DFT results

With DD-PBE0 on HSE06 geometries, we obtain for a substitutional W impurity at the Hf site in ordered Hf0.5Zr0.5O2 (Pc) (polar orthorhombic phase, Hf and Zr in alternate (001) planes, charge +1, spin 1/2, about C1 symmetry, nucleus: Zr with 7 O at 2.02 to 2.27 Å, 3.42 Å from the atom with the most spin) (remark: hardly checked against measurements for such a metal; the isotropic part is numerically unsure by about 3 MHz; the isotropic part lacks core polarization) an isotropic ⁹¹Zr HFCC of -7.05 MHz.
Calculations on Ti substituting for Al at the Σ11 (113)[1-10] symmetric tilt grain boundary in L12 Al3Sc (substituting on the most open Al site, one solute atom per 1.11 nm²) with r²SCAN (remark: not checked against measurements) yield a segregation energy relative to a substitutional site in bulk Al3Sc (negative = favorable segregation) of -0.29 eV.
Calculations on gaseous Ru(CO)(tBu-dad) (name: carbonyl(1,4-di-tert-butyl-1,4-diazabutadiene)ruthenium) with ωB97M-V//ωB97X-D3(BJ) (remark: not checked against measurements) yield a vertical detachment energy (VDE) of the anion of 1.44 eV.
Calculations on an O atom (neighbours Ga at 1.93 Å (which has 5 O), Ga at 1.95 Å (4 O), Zn at 2.01 Å (4 O), Zn at 2.22 Å (4 O); 2.64 Å from the defect) at an O vacancy (charge 0; the missing O was bonded to 1 Ga and 3 Zn; nearest metals Zn at 1.4 Å, Zn at 1.8 Å, Zn at 2.1 Å, Ga at 2.2 Å and Ga at 3.5 Å) in amorphous Ga-Zn mixed oxide with a molar Ga-to-Zn ratio of 1:1 with r2SCAN with a full core hole (remark: such values missed their lab check; a learned potential made the glass) yield an O K-edge XAS onset shift vs. the same atom in the defect-free structure of -0.19 eV and a shift of the intensity-weighted mean energy of the O K-edge absorption vs. the same atom with the defect absent of -0.04 eV.